DFT results

r2SCAN+rVV10 on rescaled rev-vdW-DF2 geometries run on H in place of one Ti atom in the top plane of the Ti(0001) surface, H sits at the side of the vacancy, whose formation is included (remark: the same calculation in rev-vdW-DF2 missed its lab check on pure metals; magnetic, but relaxed without spin; metastable, as the impurity lies lower away from the site) finished: H-for-Ti substitution energy vs. ½ H₂(g) and bulk Ti = -0.11 eV, segregation energy E_seg with respect to the same type of site at a depth of 4.5 Å (negative if this site is favoured) = -1.59 eV
r2SCAN+rVV10 run on m-Hf₀.₅Zr₀.₅O₂ (space group P21/c) with substitutional Ta at 12.5% of cation sites and N at 6.25% of anion sites, stress-free, one quasi-random Hf14Zr14Ta4O60N4 cell finished: CN_eff(Ta) = 6.7, mean bond length at Ta sites = 2.072 Å, CN_eff(Hf) = 6.7, mean bond length at Hf sites = 2.128 Å, CN_eff(Zr) = 6.7, mean bond length at Zr sites = 2.140 Å
rev-vdW-DF2 run on hydroxylated monoclinic HfO2(-111), with 2.3 terminal OH and 2.3 bridging OH per nm², band of the umbrella of CH3 bonded to Al and Hf (one mode per cell) at the reacting site after the step O-H* + AlMe3 → O-AlMe2* + CH4, 1.3 nm² cell (remark: such values missed their lab check in r2SCAN+rVV10; the product may have lower forms) finished: harmonic normal-mode frequency = 1229 cm-1
r2SCAN on r2SCAN+rVV10 geometries run on pristine AlN(101̄0), surface Al atom (bonded to 3 N, and to Cl of the adsorbate; 0.1 Å below the adsorbate-free surface's top heavy atom; one of 3 alike) beside reacted Si2Cl6 (split into Cl4Si2 (on Al and N) and 2 × Cl (on Al)), coverage 1.08 per nm² (remark: other products may be lower) finished: ground-state q_Bader(Al) = 2.38 e, net Bader charge of the core-ionized aluminum atom, core-hole charge included = 2.60 e, difference between the highest and lowest initial-state Al 2p3/2 shifts of like atoms = 0.56 eV